compound	space group	case	method	remark	result
Hf$_{0.857}$Cr$_{0.143}$Se$_{2}$	#164	statistically disordered mixed crystal	r2SCAN+rVV10	-	mean nearest neighbour distances (Hf–Se) 2.66 Å; mean nearest neighbour distances (Cr–Se) 2.57 Å
KYW2O8	C2/c	(110) surface, ending in O over 2 O, from the bulk band edges	HSE	-	electron affinity 2.86 eV
Ba2Cu2P2Te2O13	C2/c	neutral Ba vacancy, Ba-rich	r²SCAN	-	unrelaxed formation energy 11.08 eV; change of net moment 2 μB
zinc-blende gallium(III) arsenide	-	Ge atom occupying a Ga lattice site, in the growth that favours it most	r2SCAN with HSE06 band edges	further charges may be stable	formation energy with Fermi level at valence band top (charge +1) -0.32 eV; formation energy with Fermi level at valence band top (charge 0) 1.03 eV; formation energy with Fermi level at valence band top (charge -1) 2.92 eV
Zn$_{3}$SeS$_{2}$	#9	S on the Zn site, site 4a at 0.02 0.41 0.01	r2SCAN with HSE06 band edges	-	transition level above valence band (+2/+1) 0.09 eV; transition level below conduction band (+2/+1) 2.90 eV; transition level above valence band (+1/0) 0.68 eV; transition level below conduction band (+1/0) 2.30 eV; transition level above valence band (0/-1) 1.75 eV; transition level below conduction band (0/-1) 1.23 eV
bixbyite indium(III) oxide	#206	N atom occupying an O lattice site paired with a Ti atom occupying an In lattice site	HSE	-	transition level above valence band (+3/+2) 1.10 eV; transition level below conduction band (+3/+2) 1.50 eV; transition level above valence band (+2/0) 1.78 eV; transition level below conduction band (+2/0) 0.82 eV
CuC$_{4}$N$_{2}$H$_{4}$Cl$_{2}$ (001)	#12	terminated by Cl over 2 H, from the bulk band edges	r2SCAN+rVV10	-	electron affinity 5.72 eV
barium hexaboride (BaB$_{6}$)	#221	(111) facet, terminated by 3 B over Ba	r²SCAN	-	tensile surface stress averaged over directions 0.7 N/m
Mg2RhZn	Cmcm	(100) surface, ending in Mg over RhZn	r²SCAN	-	surface energy 0.97 J/m2
MgSiAsP	#9	Fe atom occupying a Mg lattice site	HSE	-	transition level above valence band (+1/0) 0.05 eV; transition level below conduction band (+1/0) 1.81 eV
Te$_{2}$SeO$_{7}$	#31	Mn atom occupying a Te lattice site	DD-RSH-CAM	-	transition level above valence band (+1/0) 0.96 eV; transition level below conduction band (+1/0) 4.90 eV; transition level above valence band (0/-1) 1.13 eV; transition level below conduction band (0/-1) 4.74 eV; transition level above valence band (-1/-2) 5.67 eV; transition level below conduction band (-1/-2) 0.19 eV
SrMo$_{0.75}$Ge$_{0.25}$O$_{3}$	#123	statistically disordered mixed crystal	r2SCAN+U	-	mean sizes of spin moments in atomic spheres (Mo) 1.02 μB
Ba$_{2}$V$_{2}$Te$_{2}$O$_{11}$ (001)	#11	terminated by O over V, 2 O, O, BaO and 2 Te	r²SCAN	-	outer atoms move out from slab middle (O) -0.06 Å
AlWO4	Cmmm	(100) surface, ending in O over AlWO2	r2SCAN+U	-	empty surface states below conduction bottom 0.20 eV; tensile surface stress averaged over directions 2.9 N/m
3C-silicon carbide	-	interstitial Co (Co$_{i}$) diffusion, charge state 0, unpaired electrons: 1	RPA+ on r2SCAN's orbitals	this method missed its lab check	migration barrier (in all three dimensions) 2.65 eV
CuAlTeS	#9	S vacancy	DD-RSH-CAM	-	transition level above valence band (+2/0) 0.51 eV; transition level below conduction band (+2/0) 2.47 eV; transition level above valence band (0/-1) 1.60 eV; transition level below conduction band (0/-1) 1.38 eV; transition level above valence band (-1/-2) 2.22 eV; transition level below conduction band (-1/-2) 0.76 eV